DFT results

* α-PbBiVO<sub>5</sub>, neutral missing Bi atom (Va<sub>Bi</sub>), 32-atom cell: DFT (r2SCAN) total magnetization of the cell 1 μB, largest single-site spin moment (m<sub>max</sub>) 0.222 μB
* orthorhombic BaSi2 (space group Pnma), F substituting for Si (site 2 of 3), 1 in 16: DFT (r2SCAN) total magnetization of the cell 1 μB, largest single-site spin moment (m<sub>max</sub>) 0.166 μB
* SC16 GaAs (space group Pa-3), Mo substituting for Ga, 1 in 16: LAK total magnetization of the cell 2.926 μB, largest single-site spin moment (m<sub>max</sub>) 2.318 μB
* AgTeO3 (space group P21/m), Bi substituting for Te (6-fold site), 1 in 8: DFT (LDA) total magnetization of the cell 0.994 μB, largest single-site spin moment (m<sub>max</sub>) 0.277 μB
* tetragonal RaPo<sub>3</sub> (space group P4/mbm, tetragonal), As incorporated on the Po sublattice (AsPo) (6-fold site), 1 in 24: DD-RSH-CAM (remark: doubtful) total magnetization of the cell 1 μB
* triclinic In<sub>6</sub>GaNAs<sub>6</sub> (space group P1, triclinic), neutral As-on-In antisite (AsIn) (site 3 of 6), 42-atom cell: DFT (LDA) (remark: doubtful) total magnetization of the cell 0.178 μB, largest single-site spin moment (m<sub>max</sub>) 0.045 μB
* vacancy-ordered double perovskite potassium hexachlorotitanate, neutral interstitial Cu (Cu<sub>i</sub>), 36-atom cell: DFT (r2SCAN) total magnetization of the cell 1 μB, largest single-site spin moment (m<sub>max</sub>) 0.292 μB
* monoclinic strontium bismuth oxide (SrBi<sub>2</sub>O<sub>4</sub>) (space group C2/m, monoclinic), Na incorporated on the Sr sublattice (NaSr), 1 in 4: rVV10 total magnetization of the cell 1 μB, largest single-site spin moment (m<sub>max</sub>) 0.340 μB
* tetragonal lanthanum fluorosulfide (LaSF) (space group P4/nmm, tetragonal), N incorporated on the S sublattice (NS), 1 in 8: DFT (r2SCAN) total magnetization of the cell 1 μB, largest single-site spin moment (m<sub>max</sub>) 0.874 μB
* orthorhombic sodium copper zirconium sulfide (NaCuZrS<sub>3</sub>) (space group Cmcm, orthorhombic), Mn incorporated on the Cu sublattice (MnCu), 1 in 6: DFT (r2SCAN) total magnetization of the cell 4 μB, largest single-site spin moment (m<sub>max</sub>) 3.885 μB
* rhombohedral calcium iridium oxide (Ca<sub>4</sub>IrO<sub>6</sub>) (space group R-3c, rhombohedral), Mg incorporated on the Ca sublattice (MgCa) (6-fold site), 1 in 16: LAK total magnetization of the cell 4 μB, largest single-site spin moment (m<sub>max</sub>) 0.648 μB
* K2ZrF6 (space group C2/c), O substituting for F (5-fold site), 1 in 24: DFT (r2SCAN) total magnetization of the cell 1 μB, largest single-site spin moment (m<sub>max</sub>) 0.846 μB
* rhombohedral sodium indium chloride (Na<sub>3</sub>InCl<sub>6</sub>) (space group R3, rhombohedral), Pb incorporated on the Na sublattice (PbNa) (site 3 of 3), 1 in 9: DFT (LDA) total magnetization of the cell 0.996 μB, largest single-site spin moment (m<sub>max</sub>) 0.258 μB
* Y7CoI12 (space group R-3), neutral Y vacancy (6-fold site), 40-atom cell: DFT (PBEsol) total magnetization of the cell 3 μB, largest single-site spin moment (m<sub>max</sub>) 0.097 μB
* rhombohedral Rb<sub>4</sub>SSe (space group R-3m, rhombohedral), Sr incorporated on the Rb sublattice (SrRb) (10-fold site), 1 in 16: DFT (PBEsol) (remark: doubtful) total magnetization of the cell 0.250 μB, largest single-site spin moment (m<sub>max</sub>) 0.024 μB
* rhombohedral barium iron oxide (Ba<sub>3</sub>FeO<sub>4</sub>) (space group R-3c, rhombohedral), Ga incorporated on the Fe sublattice (GaFe), 1 in 4: r2SCAN+rVV10 (remark: doubtful) total magnetization of the cell 13 μB
* rock-salt zinc oxide (space group Fm-3m, cubic), vanadium incorporated on the Zn sublattice, 6.25% V: hybrid DFT (HSE06) total magnetization of the cell 3 μB, largest single-site spin moment (m<sub>max</sub>) 2.451 μB
* rhombohedral potassium scandium indium bromide (KScIn<sub>2</sub>Br<sub>6</sub>) (space group R3, rhombohedral), neutral missing Br atom (VBr) (site 1 of 2), 30-atom cell: DFT (PBEsol) (remark: doubtful) total magnetization of the cell 1.001 μB
* TiMo2TaS8 (space group P-6m2), Fe substituting for Mo, 1 in 6: hybrid DFT (HSE06) (remark: doubtful) total magnetization of the cell 0.638 μB
* orthorhombic magnesium orthovanadate (Mg<sub>3</sub>V<sub>2</sub>O<sub>8</sub>) (space group Cmce, orthorhombic), Ge incorporated on the vanadium sublattice (Ge<sub>V</sub>), 1 in 4: DFT (r2SCAN) total magnetization of the cell 1 μB, largest single-site spin moment (m<sub>max</sub>) 0.320 μB
* orthorhombic iridium indium bismuth oxide (IrIn<sub>2</sub>BiO<sub>8</sub>) (space group Cmmm, orthorhombic), neutral missing O atom (VO) (next to 1 Bi and 2 In), 24-atom cell: DFT (r2SCAN) (remark: not the ground state) total magnetization of the cell 4 μB, largest single-site spin moment (m<sub>max</sub>) 0.905 μB
* trigonal InAl<sub>2</sub>As<sub>2</sub>Sb (space group P3m1, trigonal), neutral missing Sb atom (VSb) (next to 4 In), 48-atom cell: hybrid DFT (HSE06) (remark: doubtful) total magnetization of the cell 0.000 μB, largest single-site spin moment (m<sub>max</sub>) 0.002 μB
* rhombohedral calcium nickel oxide (CaNi<sub>4</sub>O<sub>8</sub>) (space group R-3m, rhombohedral), S incorporated on the Ni sublattice (SNi) (site 1 of 2), 1 in 8: hybrid DFT (HSE06) total magnetization of the cell 5.979 μB, largest single-site spin moment (m<sub>max</sub>) 1.733 μB
* trigonal Zn<sub>8</sub>S<sub>3</sub>Se<sub>3</sub>Te<sub>2</sub> (space group P3m1, trigonal), As incorporated on the Te sublattice (AsTe) (site 1 of 2), 1 in 6: DD-RSH-CAM (remark: doubtful) total magnetization of the cell 0.000 μB, largest single-site spin moment (m<sub>max</sub>) 0.000 μB
* cubic barium uranium cobalt oxide (Ba<sub>2</sub>UCoO<sub>6</sub>) (space group Fm-3m, cubic), Nb incorporated on the U sublattice (NbU), 1 in 4: DFT (r2SCAN) total magnetization of the cell 13 μB, largest single-site spin moment (m<sub>max</sub>) 2.694 μB
* beta-TeO3, gold dopant on a tellurium site, x_Au = 25%: DFT (PBEsol) total magnetization of the cell 1 μB, largest single-site spin moment (m<sub>max</sub>) 0.118 μB
* tetragonal sodium tetrathiotantalate (Na<sub>3</sub>TaS<sub>4</sub>) (space group I-42m, tetragonal), Cd incorporated on the Na sublattice (CdNa) (site 1 of 2), 1 in 15: DFT (r2SCAN) total magnetization of the cell 1 μB, largest single-site spin moment (m<sub>max</sub>) 0.143 μB
* trigonal sodium hexachloromolybdate(III) (Na<sub>3</sub>MoCl<sub>6</sub>) (space group P-31c, trigonal), neutral missing Na atom (VNa) (site 2 of 2), 40-atom cell: r2SCAN+rVV10 total magnetization of the cell 11 μB, largest single-site spin moment (m<sub>max</sub>) 2.279 μB
* chalcopyrite magnesium silicon phosphide, Au incorporated on the Mg sublattice (AuMg), 1 in 16: DFT (PBEsol) (remark: doubtful: the moment doesn't fit the electron count, so bands are partly filled on this k-mesh) total magnetization of the cell 0.753 μB, largest single-site spin moment (m<sub>max</sub>) 0.115 μB
* tetragonal strontium calcium fluoride (Sr<sub>3</sub>CaF<sub>8</sub>) (space group I4/mmm, tetragonal), Bi incorporated on the Ca sublattice (BiCa), 1 in 4: DFT (PBEsol) total magnetization of the cell 1 μB, largest single-site spin moment (m<sub>max</sub>) 0.317 μB
* monoclinic scandium aluminum nitride (ScAl<sub>4</sub>N<sub>5</sub>) (space group Cm, monoclinic), neutral missing Al atom (VAl) (site 1 of 4), 50-atom cell: AK13 total magnetization of the cell 3.009 μB, largest single-site spin moment (m<sub>max</sub>) 0.579 μB
* cubic intermetallic TiNbMoCo (space group F-43m, cubic), Cu incorporated on the Co sublattice (CuCo), 1 in 8: DFT (PBEsol) (remark: doubtful) total magnetization of the cell 0.790 μB